Simulation summary

Crystal, System, Functional, Remark, Log10 of the forward rate constant in s⁻¹ (200 °C), Log10 of the forward rate constant in s⁻¹ (300 °C), Log10 of the forward rate constant in s⁻¹ (400 °C)
reaction MoH2Cp2* → MoH2(cyclo[CCHCHCHCH])(Cp)* + H* on Mo(321) precovered with 6.6 CO per nm², supercell area of 1.67 nm², harmonic transition-state theory on RPBE//rev-vdW-DF2, "an adsorbate's ring lies on the surface, and has nearly left its metal; the barrier may be too low, as DFT didn't follow the whole path; DFT didn't follow the whole path; may be too fast, as any rise to the separated fragments isn't counted", 0.9, 3.1, 4.6
Rh(acac)3(ads) → Rh(acac)2(ads) + acac(ads) on NH-precovered Rh(211) (5.6 NH/nm²), "1.78 nm² cell, acac: acetylacetonate", harmonic transition-state theory on RPBE//rev-vdW-DF2, "DFT didn't follow the whole path; may be too fast, as any rise to the separated fragments isn't counted; the reactant is unbound in this method, so this means little", -16.6, -11.7, -8.2
the reaction Ir(cyclo[CH2CHCHCHCHCH])(EtCp)* → Ir(EtCp)* + cyclo[CH2CHCHCHCHCH]* on Ir(111), -, harmonic transition-state theory on r²SCAN+rVV10//rev-vdW-DF2, "the same calculation in rev-vdW-DF2 missed its lab check on barriers; an adsorbate's ring lies on the surface, and has nearly left its metal", 6.7, 7.8, 8.6
dissociative step O2* → 2 O* on the Ru(10-15) slab precovered to 1.2 dmpd nm⁻², "1.69 nm² cell, dmpd: 2,4-dimethylpentadienyl", harmonic transition-state theory on optB88-vdW//rev-vdW-DF2, the same calculation in rev-vdW-DF2 missed its lab check on clean surfaces' barriers; an adsorbed state may be short-lived; it may split as it lands, 13.0, 13.1, 13.1